{"compound": "alpha-Al2O3", "system": "Si at the Al position paired with Y at the Al position, charge 0, spin 1/2, about C3 symmetry, nucleus: Si with 3 O at 1.71 Å, part of the defect and with the most spin", "method": "PBEsol on HSE06 geometries", "remark": "this charge is never the stable one; the isotropic part lacks core polarization", "²⁹Si isotropic hyperfine coupling constant [MHz]": -1770, "anisotropic HF interaction constant b for ²⁹Si (defined by A∥ = a + 2b) [MHz]": -42.8}
{"compound": "interstitial O at the Σ5 (310)[001] symmetric tilt grain boundary in bcc Mo", "system": "one O atom per 0.31 nm² of boundary, pulled along its normal at 0 K with the lateral lattice held, 52-site bicrystal 5.2 Å across at its narrowest with boundaries 13 Å apart", "method": "DFT (PBEsol)", "remark": "not checked against measurements; a rearranged structure's, as it gave way in part first, so it may depend much on the loading steps; usually a few % past an instability", "σ_ideal (peak normal tensile stress) [GPa]": 29.2}
{"compound": "amorphous In-Ga-Zn oxide (In:Ga:Zn = 3:2:1)", "system": "O atom (bonded to 3 In and 1 Zn at 2.00 to 2.22 Å), defect-free, quenched sample 5", "method": "HSE06 on r2SCAN geometries", "remark": "such values missed their lab check; a learned potential made the glass", "¹⁷O QCC (C_Q) [MHz]": 1.08}
{"compound": "adsorbed H2O → adsorbed OH + adsorbed H on Ru(0001) bearing 1.9 adsorbed chd per nm²", "system": "1.59 nm² cell, chd: 1,3-cyclohexadiene", "method": "harmonic transition-state theory on RPBE//rev-vdW-DF2", "200 °C forward rate constant, log10(k/s⁻¹)": 7.3, "300 °C forward rate constant, log10(k/s⁻¹)": 8.2, "400 °C forward rate constant, log10(k/s⁻¹)": 8.9, "log10 of the reverse rate constant in s⁻¹ at 300 °C, per site at unit coverages": 3.7}
{"compound": "amorphous In-Ga-Zn oxide (In:Ga:Zn = 5:1:6)", "system": "O atom (bonded to 2 In and 2 Zn at 1.94 to 2.25 Å), defect-free, quenched sample 7", "method": "r2SCAN meta-GGA", "remark": "such values missed their lab check; a learned potential made the glass", "¹⁷O QCC (C_Q) [MHz]": -3.30, "quadrupolar asymmetry parameter ηQ": 0.63}
{"compound": "gaseous BCl2", "system": "name: boron dichloride", "method": "binary-encounter-Bethe (BEB) theory on G0W0 levels//ωB97X-D3(BJ)", "remark": "not checked against measurements", "peak position of the electron-impact ionization cross section [eV]": 68}
{"compound": "BN", "space_group": "F-43m", "system": "primary knock-on boron atom, bonded to 4 N, 184-atom cell at 0 K, kicked about 3° off [100], 53° from pointing at a bonded neighbour, on a line that passes 0.2 Å from the B atom 3.6 Å ahead", "method": "r2SCAN molecular dynamics", "maximum excursion d_max of the primary knock-on atom (PKA) following a recoil of 32.6 eV [Å]": 2.73, "maximum excursion d_max of the primary knock-on atom (PKA) following a recoil of 35.7 eV [Å]": 3.83}
{"compound": "an extra Co atom in amorphous Nb2O5", "system": "mean over cells' lowest sites", "method": "HSE06 on r2SCAN geometries", "remark": "not checked against measurements; a learned potential made the glass", "charge-state transition level (3+/2+) referenced to the VBM [eV]": 1.50}
{"compound": "MgO", "system": "Fe at the Mg position, charge +2, spin 2, about D4h symmetry, nucleus: Mg with 6 O at 2.05 to 2.16 Å, 3.01 Å from the atom with the most spin, mean of 8 alike", "method": "DD-PBE0 on HSE06 geometries", "²⁵Mg NQCC [MHz]": 2.42, "Voronoi spin population of the atom [electrons]": 0.000}
{"compound": "ZnO", "system": "Na at the Zn position paired with Na at the Zn position, in its lowest form at each charge", "method": "HSEsol", "remark": "not checked against measurements", "lowest principal value of the defect elastic dipole, q = -1, Fermi energy at the valence-band maximum (expansion positive) [eV]": 9.1, "intermediate principal double-force moment of the defect (elastic dipole, positive = expansive), charge -1, Fermi level at the top of the valence band [eV]": 11.8, "highest elastic dipole principal value for the defect with charge -1, Fermi level at the top of the valence band (expansion positive) [eV]": 12.4}
{"compound": "α-cristobalite SiO2(101) surface with 4.9 single silanol groups per nm²", "system": "band of the bend of CH bonded to two C and Ir (mixed with the skeletal bend at CH bonded to two C and Ir; rock of CH2 bonded to two C; the 5th highest in wavenumber of 5 such; one mode per cell) at the reacting site after the step O-H* + Ir(MeCp)(chd) → O-Ir(chd)* + MeCpH (chd = 1,3-cyclohexadiene), 1.6 nm² cell", "method": "r2SCAN+rVV10", "remark": "such values missed their lab check in r2SCAN+rVV10; the product may have lower forms", "ν̃_harm [cm^-1]": 851, "harmonic wavenumber with deuterium substituted for hydrogen [cm^-1]": 663}
{"compound": "reaction Co(acac)3* + H* → Co(acac)2* + Hacac* on Co/Si-terminated CoSi2(110)", "system": "Hacac: acetylacetone (enol), acac: acetylacetonate", "method": "harmonic transition-state theory on rev-vdW-DF2", "remark": "this method missed its lab check on barriers; only an estimate, as no saddle converged", "200 °C forward rate constant per site at unit coverages, log10(k/s⁻¹)": 3.1, "300 °C forward rate constant per site at unit coverages, log10(k/s⁻¹)": 5.0, "400 °C forward rate constant per site at unit coverages, log10(k/s⁻¹)": 6.3, "log10 of the reverse rate constant in s⁻¹ at 300 °C, per site at unit coverages": -9.3}